surface reaction TiCl₄(ads) + H(ads) → TiCl₃(ads) + HCl(ads) on Si/Ti-terminated Ti₅Si₃(0001) by r2SCAN+rVV10//rev-vdW-DF2 (remark: the same calculation in rev-vdW-DF2 missed its lab check; run without spin, with rev-vdW-DF2's change with spin added; the program warned about an electronic state; a much lower path may exist; the path's real top is probably higher; only an estimate, as no saddle converged) → Ea relative to separately adsorbed reactants 2.74 eV
TaB₂ (P6/mmm), substitutional Ti on the Ta site by RPBE on r2SCAN geometries (remark: not checked against measurements) → Ti impurity formation energy, referenced to bulk Ti and bulk Ta -1.55 eV
gaseous PtMe3(OH), name: hydroxotrimethylplatinum by G0W0@ωB97X-D3(BJ)//ωB97X-D3(BJ) (remark: not checked against measurements) → binding energy of occupied level 7 counted down from the HOMO, degenerate levels counted once 12.8 eV, binding energy of occupied level 8 counted down from the HOMO, degenerate levels counted once 13.5 eV, binding energy of occupied level 9 counted down from the HOMO, degenerate levels counted once 13.7 eV, binding energy of occupied level 10 counted down from the HOMO, degenerate levels counted once 14.1 eV, binding energy of occupied level 11 counted down from the HOMO, degenerate levels counted once 15.0 eV, binding energy of occupied level 12 counted down from the HOMO, degenerate levels counted once 15.2 eV
amorphous In-Ga-Zn-O (In:Ga:Zn = 1:3:2), Ga atom (bonded to 4 O; 2.61 Å from the defect) at interstitial H (charge -1; as H on metal; nearest metals Ga at 1.8 Å, In at 2.1 Å, Ga at 2.5 Å, Zn at 2.6 Å and Ga at 2.6 Å) by r2SCAN meta-GGA (remark: not checked against measurements; a learned potential made the glass; usually not the lowest form at this charge; without the cell's charged background, about 0.2 eV higher per unit of positive charge; with the core hole its sign may differ) → initial-state Ga 1s core-level binding energy shift relative to the Ga average in the defect-free film -0.14 eV, initial-state chemical shift of the Ga 1s XPS binding energy from the same atom's defect-free value -0.23 eV